Simulation summary

[r2SCAN+rVV10] BaGdAuSe3 (space group No. 63): electron m* (∥ a) = 0.61 m_0, m_e* along c = 1.6 m_0, electron effective mass m_e* along the b direction = 2.1 m_0
[r2SCAN+rVV10] Ba2BiFeSe5 (space group Pnma): E_f = -1.35 eV per atom